Formula & Symmetry & Functional & Volume per atom [Å^3/atom] \\
\hline
rhombohedral TlEuSSe & R3m & DFT (PBE) & 29.0 \\
Pb2SnTiO6 & P4/mmm & DFT-LDA & 12.4 \\